{"compound": "clean Pt(111)", "system": "ordered monolayer of the carboxylic acid C12H24O3 (R-COOH → RCOO* + ½ H2, R = 11-hydroxyundecyl), molecular coverage 4.28 nm⁻², 2 per periodic cell", "method": "optB88-vdW on rev-vdW-DF2 geometries", "remark": "not checked against measurements", "reaction energy per molecule (from the uncoated surface and the gas, negative if favourable) [eV]": -1.63}
{"compound": "chlorinated α-Al2O3(0001), with 5.1 terminal Cl and 5.1 bridging OH per nm²", "system": "surface Al atom (bonded to 3 O and Cl, and to N of the adsorbate; 1.9 Å below the adsorbate-free surface's top heavy atom) beside the adsorbed product of the step O-H* + SiH2(NEt2)2 → O-SiH2(NEt2)* + HNEt2, coverage 0.73 per nm²", "method": "HSE06 ΔSCF on r²SCAN+rVV10 geometries", "remark": "its lab check passed, but had no case like this; its calibration, in a metal, may not carry over; the product may have lower forms", "core-level Al 2p3/2 binding energy (from the vacuum level of the adsorbate-free surface, calibrated to one measured line) [eV]": 81.02}
{"compound": "2H-WSe2", "system": "complex of N incorporated on the Se sublattice and N incorporated on the Se sublattice, 2H polytype, at the measured lattice, charge 0, Cs symmetry, local vibrational mode: the 4th highest of 8, shared by the defect's N and N", "method": "r²SCAN", "harmonic wavenumber [cm-1]": 567, "harmonic wavenumber (¹⁵N in place of ¹⁴N at both of the defect's N) [cm-1]": 548}
{"compound": "beta-Ga2O3", "system": "complex of C incorporated on the O sublattice and Zn incorporated on the Ga sublattice, charge 0, spin 1/2, on the Ga site with 4 O at a mean 1.84 Å and the O site with 3 Ga at a mean 1.87 Å, about C1 symmetry, nucleus: Zn with 3 O at 1.88 to 1.95 Å and 1 C at 2.15 Å, part of the defect, 2.15 Å from the atom with the most spin", "method": "DD-PBE0 on HSE06 geometries", "remark": "the isotropic part lacks core polarization", "isotropic ⁶⁷Zn hyperfine coupling a [MHz]": 73.4, "axial ⁶⁷Zn hyperfine coupling b (A∥ = a + 2b) [MHz]": 11.5}
{"compound": "aqueous H3PO4 scission of the Si-O bond of SiF2-O within the cyclic cluster SiF2O(SiH2O)3, a SiO2 model", "system": "extra explicit waters: 3, etchant: 1 M, mechanism: associative", "method": "LC-ωPBE-D3(BJ)/SMD//B3LYP-D4", "remark": "this method missed its lab check", "Gibbs energy of the reactant complex relative to the separated reactants (25 °C) [kJ/mol]": 16.6, "Gibbs energy of the first transition state relative to the separated reactants (Si-O forms, 25 °C) [kJ/mol]": 20.8, "Gibbs energy of the first intermediate relative to the separated reactants (adduct, 25 °C) [kJ/mol]": 14.0, "Gibbs energy of the second intermediate relative to the separated reactants (adduct, 25 °C) [kJ/mol]": 48.4, "Gibbs energy of the third transition state relative to the separated reactants (Si-O breaks, 25 °C) [kJ/mol]": 58.3, "Gibbs energy of the product complex relative to the separated reactants (25 °C) [kJ/mol]": 32.7}
{"compound": "amorphous In-Ga-Zn-O (In:Ga:Zn = 1:4:1)", "system": "O atom (neighbours Ga at 1.84 Å (which has 4 O), Ga at 1.96 Å (5 O), In at 2.11 Å (5 O)), defect-free, melt-quenched sample 3, broadened by 1 eV, energy scale aligned to the experimental peak of ZnO", "method": "r²SCAN with a full core hole", "remark": "not checked against measurements; a learned potential made the glass", "peak cross-section of the O K-edge absorption (1st of 3 peaks) [Mb]": 0.98, "peak cross-section of the O K-edge absorption (2nd of 3 peaks) [Mb]": 0.72, "peak cross-section of the O K-edge absorption (3rd of 3 peaks) [Mb]": 1.06}
{"compound": "cubic Sc2O3", "space_group": "Ia-3", "system": "Al on Sc's site next to F on O's site, charge -1, on the Sc site with 6 O at 2.12 Å", "method": "r²SCAN", "remark": "such values missed their lab check", "initial-state O 1s binding-energy shift from the perfect crystal (one atom 2.0 Å from the defect's centre, the lower in value of 2 sorts there) [eV]": -0.34, "initial-state O 1s binding-energy shift from the perfect crystal (one atom 2.0 Å from the defect's centre, the higher in value of 2 sorts there) [eV]": -0.21, "initial-state O 1s binding-energy shift from the perfect crystal (mean over 2 atoms 2.2 Å from the defect's centre) [eV]": -0.27, "initial-state O 1s binding-energy shift from the perfect crystal (one atom 2.8 Å from the defect's centre) [eV]": -0.15, "initial-state O 1s binding-energy shift from the perfect crystal (one atom 3.3 Å from the defect's centre) [eV]": -0.20, "initial-state O 1s binding-energy shift from the perfect crystal (one atom 3.4 Å from the defect's centre, the lower in value of 2 sorts there) [eV]": -0.34}
{"compound": "Ca/Sn co-substituted GaN in the layered hexagonal phase, kept flat, with cation-site fractions of 8.33% and 8.33%, respectively", "system": "fully relaxed, single Ga40Ca4Sn4N48 SQS", "method": "r²SCAN+rVV10", "effective coordination number of N": 3.6, "mean bond length of N [Å]": 1.986}
{"compound": "clean (111) surface of Cu2O", "system": "surface O atom (bonded to 3 Cu, and to Si of the adsorbate; 0.1 Å above the adsorbate-free surface's top heavy atom) beside reacted SiCl4 (split into Cl3Si (on Cu and O) and Cl (on Cu)), at a coverage of 0.81/nm²", "method": "PBEsol ΔSCF on r²SCAN+rVV10 geometries", "remark": "its lab check passed, but had no case like this; another termination may be more stable; the surface is metastable, as it has a lower form; includes a rearrangement of the slab; other products may be lower", "core-level O 1s binding energy (from the vacuum level of the adsorbate-free surface, calibrated to one measured line) [eV]": 537.42, "core-level O 1s binding-energy shift (relative to the substrate's own line) [eV]": 1.41}
{"compound": "freestanding (211)-oriented antipolar Pbca HfO2 thin film with a thickness of 5 cation layers", "system": "orientation given for a 10.0 × 5.2 × 5.0 Å bulk cell, each surface with 4 NH in place of 4 O per 89 Å²", "method": "r²SCAN+rVV10", "remark": "not checked against measurements", "surface energy (mean of both faces, relative to the crystal and free NH3 and H2O at 0 K) [J/m²]": 2.4, "energy relative to the bulk monoclinic (P21/c) phase and free NH3 and H2O at 0 K [meV per cation]": 689.9, "energy of the crystal that it was cut from relative to the bulk monoclinic (P21/c) phase [meV per cation]": 24.0, "energy change from the bare film (per O replaced by NH, taking up NH3 and giving off H2O, negative if favorable) [eV]": 1.042}
{"compound": "the reaction Co(acac)2* → Co(CH3C(O)CHC(CH2)O)(acac)* + H* on Co/Si-terminated CoSi(100) precovered with 20.5 Co per nm²", "system": "1.56 nm² cell, acac: acetylacetonate", "method": "harmonic transition-state theory on r²SCAN+rVV10//rev-vdW-DF2", "remark": "the same calculation in rev-vdW-DF2 missed its lab check on clean surfaces' barriers; the energy of spin polarization is rev-vdW-DF2's; the slab's lower magnetic state isn't used; may be too fast, as any rise to the separated fragments isn't counted; may be off by tenths of an eV, from the treatment of spin; may be bound too weakly, as this method favours another spin", "log10 of the forward rate constant in s⁻¹ (200 °C)": 12.9, "log10 of the forward rate constant in s⁻¹ (300 °C)": 12.8, "log10 of the forward rate constant in s⁻¹ (400 °C)": 12.7}
{"compound": "surface reaction CH3OH(ads) → CH3(ads) + OH(ads) on CH2CHCH2-covered Rh(211) (2.8 CH2CHCH2 per nm²)", "system": "1.07 nm² surface supercell", "method": "harmonic transition-state theory on RPBE//rev-vdW-DF2", "log10 of the backward rate constant in s⁻¹ (300 °C, per site at unit coverages)": -3.2, "log10 of the reaction probability per collision from the gas (300 °C, if the layer doesn't block it)": -22.0}
{"compound": "the reactant complex of the gas-phase ligand exchange WHCl4 + BH3 → WH2Cl3 + BH2Cl", "system": "doublet", "method": "r²SCAN-D4//ωB97X-D3(BJ) (ωB97X-V for some structures)", "remark": "not checked against measurements; strong spin-orbit coupling is left out", "enthalpy at 298 K relative to the separated reactants [kJ/mol]": -124.2}
{"compound": "HfSiO4", "space_group": "I41/amd", "system": "F on O's site next to Ti on Hf's site, in its lowest form at each charge", "method": "DD-r²SCAN", "remark": "not checked against measurements", "lowest principal value of the elastic dipole (positive if it expands the crystal) (charge +1, Fermi level at the valence band top) [eV]": -12.9, "middle principal value of the elastic dipole (positive if it expands the crystal) (charge +1, Fermi level at the valence band top) [eV]": -8.6, "highest principal value of the elastic dipole (positive if it expands the crystal) (charge +1, Fermi level at the valence band top) [eV]": -4.3}
{"compound": "the first transition state in the aqueous cleavage of the Ga-N bond of GaCl2(H2O)-NHGa(OH)2(H2O) (a cluster model of GaN) by HF with H3O⁺", "system": "3 further explicit waters, etchant at 1 mol/L, its parts already together, a path on which the metal first binds the new group; at this point: Ga-F forms", "method": "ωB97M-V/SMD//B3LYP-D4", "Ga-N Wiberg bond order (bond to the leaving group)": 0.55, "intrinsic atomic orbital charge on the central Ga [e]": 1.03, "intrinsic atomic orbital charge on the leaving N [e]": -0.93, "Ga-F Wiberg bond order (forming bond)": 0.14}
{"compound": "isolated Cd atom on defective free-standing ML 1T-SnS2 (one V_S, upper S sublayer)", "method": "r²SCAN+rVV10", "remark": "not checked against measurements; may not be converged; a trap on the path costs more to leave; from below, a trap on the path costs more to leave", "barrier to pass through the sheet from where it lands (from above) [eV]": 1.08, "barrier to pass through the sheet from where it lands (from below) [eV]": 0.79}
{"compound": "vapor-phase conversion of CrO2Cl2 and CH3 into CrO2Cl and CH3Cl by an abstraction mechanism", "method": "ωB97X-D3(BJ)", "Cr-Cl distance (reacting bond in the first reactant) [Å]": 2.11, "Cr-Cl Mayer bond order (reacting bond in the first reactant)": 1.05, "Hirshfeld charge on the Cr in the first reactant [e]": 0.70}
{"compound": "hexagonal AlN (P63mc) with C substituting for 6.25% of the Al atoms (3.0×10²¹ cm⁻³)", "system": "neutral dopant superlattice, lattice fixed at the undoped r2SCAN value, Cs site, without SOC", "method": "HSE06 on r²SCAN geometries", "remark": "not checked against measurements; one dopant per cell can't show mixed charge states", "number of free carriers per dopant in the host's bands": 0.00}
{"compound": "C on O's site near the interface of amorphous SiO2 on amorphous InGaZnO4", "system": "2.5 Å into the amorphous InGaZnO4 from interface 2", "method": "HISS", "remark": "one site in one model; one charge is only metastable; the glass itself may hold the carrier; includes a wider rearrangement of the stack; its depth differs with its charge; the same calculation in HSE06 missed its lab check", "transition level above valence band of amorphous InGaZnO4 (+2/+1) [eV]": 4.06}
{"compound": "diamond (space group Fd-3m) doped with 3.12 at.% substitutional aluminum on carbon sites (5.5×10²¹ atoms/cm³)", "system": "neutral dopants arranged periodically, fixed undoped r2SCAN cell, without spin-orbit interaction", "method": "TASK on r²SCAN geometries", "remark": "not checked against measurements; one dopant per cell can't show mixed charge states", "number of free holes per dopant": 1}
{"compound": "the reaction Ir(EtCp)(chd)* → Ir(chd)* + (EtCp)* on Ir(111) precovered with 3.7 NH per nm²", "system": "1.61 nm² cell, chd: 1,3-cyclohexadiene", "method": "harmonic transition-state theory on optB88-vdW//rev-vdW-DF2", "remark": "the same calculation in rev-vdW-DF2 missed its lab check on clean surfaces' barriers; the layer has a lower arrangement that the search missed; the search may have missed a lower arrangement of the layer; any barrier to entering the layer is left out; DFT didn't follow the whole path; the saddle is mainly another motion than the bond's breaking; may be too fast, as any rise to the separated fragments isn't counted", "log10 of the reaction probability per collision from the gas (300 °C, if the layer doesn't block it)": -6.0}
{"compound": "cubic Mo3Al", "space_group": "#223", "system": "B trapped at a vacancy of Al, 12-fold Mo-coordinated B, relative to the defect-free host, chemical potentials of α-rhombohedral B and pure Al", "method": "RPBE on rescaled r²SCAN geometries", "remark": "not checked against measurements", "solution energy (without zero-point energy) [eV]": 1.77}
{"compound": "N atom adsorbed on Mo(110) at a CO precoverage of 10.7 nm⁻²", "system": "1.12 nm² surface supercell", "method": "RPBE//rev-vdW-DF2", "remark": "the same calculation in rev-vdW-DF2 missed its lab check on clean surfaces", "formation energy (against NH3(g) and H2(g)) [eV]": 0.57, "change in adsorption energy from the clean surface (positive if weaker) [eV]": 1.15}
{"compound": "2nd intermediate of Ta-O scission in Ta2O5 wet etching (etchant H3PO4, water solvent, cluster model TaO(OH)2-OTaO(OH)2)", "system": "4 further explicit waters, etchant at 1 mol/L, a path on which the metal first binds the new group; at this point: with the bond whole and a new group other than water on the metal", "method": "B3LYP-D4/C-PCM", "Ta-O distance (bond to the leaving group) [Å]": 1.965}
{"compound": "tetragonal Os2Al3", "space_group": "#139", "system": "free-standing 0.22 nm thick (110) film, conduction along [1-1-1] at 300 K, thickness of 1 atomic plane", "method": "PBEsol on rescaled r²SCAN geometries", "remark": "not checked against measurements", "ballistic conductance per width (Fermi level shifted by -0.2 eV) [G₀/nm]": 2.19, "ballistic conductance per width (Fermi level shifted by -0.1 eV) [G₀/nm]": 2.36, "ballistic conductance per width (Fermi level shifted by +0.1 eV) [G₀/nm]": 2.53, "ballistic conductance per width (Fermi level shifted by +0.2 eV) [G₀/nm]": 1.99}
{"compound": "SiH2I2* → SiH2I* + I* on the Si-terminated TaSi2(10-12) surface with 3.9 N(CH3)2/nm² preadsorbed", "system": "1.53 nm² surface supercell", "method": "RPBE//rev-vdW-DF2", "remark": "the surface itself rearranges; the layer rearranges into a higher form than its reference, and a lower one may exist; an adsorbed state may be short-lived; only an estimate, as no saddle converged", "reverse activation barrier from the separately adsorbed products [eV]": 1.99}
{"compound": "reaction Co(tmeda)Cl* + Al(CH3)3Cl* → Co(tmeda)(CH3)Cl* + Al(CH3)2Cl* on Co(0001)", "system": "tmeda: tetramethylethylenediamine", "method": "harmonic transition-state theory on rev-vdW-DF2", "remark": "this method missed its lab check on barriers; a pose with a barely broken bond is lower; a bond is so stretched that an adsorbate may be little more than its pieces; the barrier may be far too high, as the path may not begin at the reactant's lowest pose; the path's real top is probably higher; only an estimate, as no saddle converged; a reactant or product has no intact minimum", "log10 of the forward rate constant in s⁻¹ (200 °C, per site at unit coverages)": 0.0, "log10 of the forward rate constant in s⁻¹ (300 °C, per site at unit coverages)": 2.0, "log10 of the forward rate constant in s⁻¹ (400 °C, per site at unit coverages)": 3.3}
{"compound": "amorphous In-Ga-Zn oxide (In:Ga:Zn = 2:2:1)", "system": "O atom (neighbours In at 2.02 Å (which has 5 O), In at 2.11 Å (6 O), In at 2.15 Å (6 O)), defect-free, quenched sample 8, 1 eV broadening, energy scale calibrated to ZnO's measured peak", "method": "LAK with a full core hole on r²SCAN geometries", "remark": "such values missed their lab check; a learned potential made the glass", "onset of the O K-edge absorption (where the cross-section reaches 0.25 Mb) [eV]": 530.96, "centroid of the O K-edge absorption (over 528 to 548 eV) [eV]": 538.01, "peak energy of the O K-edge absorption (1st of 3 peaks) [eV]": 533.1, "peak energy of the O K-edge absorption (2nd of 3 peaks) [eV]": 537.7, "peak energy of the O K-edge absorption (3rd of 3 peaks) [eV]": 544.3}
{"compound": "the gas-phase ligand exchange Ru(CH3)2Cl2 + Al(CH3)3 → Ru(CH3)3Cl + Al(CH3)2Cl", "method": "PBE0-D3(BJ)//ωB97X-D3(BJ)", "remark": "not checked against measurements", "reaction enthalpy at 298 K [kJ/mol]": -76.0}
{"compound": "ferroelectric LiNbO3", "space_group": "#161", "system": "Se incorporated on the O sublattice, each chemical potential set to the energy per atom of the pure element", "method": "rev-vdW-DF2 with HSE06 band edges", "remark": "not checked against measurements", "formation energy with Fermi level in mid gap [eV]": 4.85, "most stable charge with Fermi level in mid gap [e]": 2}
{"compound": "gaseous HfCl3(NH3)", "system": "name: amminetrichlorohafnium", "method": "G0W0@ωB97X-D3(BJ)//ωB97X-D3(BJ)", "remark": "not checked against measurements", "binding energy of occupied level 7 (counted from the highest, with levels of like energy grouped) [eV]": 13.1, "binding energy of occupied level 8 (counted from the highest, with levels of like energy grouped) [eV]": 14.6, "binding energy of occupied level 9 (counted from the highest, with levels of like energy grouped) [eV]": 18.8, "binding energy of occupied level 10 (counted from the highest, with levels of like energy grouped) [eV]": 24.1, "binding energy of occupied level 11 (counted from the highest, with levels of like energy grouped) [eV]": 29.9}
{"compound": "OH-terminated α-cristobalite SiO2(101) with 4.9 OH nm⁻² as single silanols", "system": "reaction O-Sn(OMe)3* + NH3 → O-Sn(NH2)(OMe)2* + MeOH (co-reactant's ligand exchange; following O-H* + Sn(OMe)4 → O-Sn(OMe)3* + MeOH; the grafted Sn is bonded to one O and one OH of the surface), 1.63 nm² surface cell", "method": "transition-state theory on HSE06-D3(BJ)//r²SCAN+rVV10", "remark": "r2SCAN+rVV10 missed its lab check on barriers; the products lie above the transition state", "log10 of the rate constant of crossing the barrier in s⁻¹ (from the adsorbed state, 100 °C)": 6.6, "log10 of the rate constant of crossing the barrier in s⁻¹ (from the adsorbed state, 200 °C)": 8.0, "log10 of the rate constant of crossing the barrier in s⁻¹ (from the adsorbed state, 300 °C)": 8.8, "log10 of the rate constant of crossing the barrier in s⁻¹ (from the adsorbed state, 400 °C)": 9.5}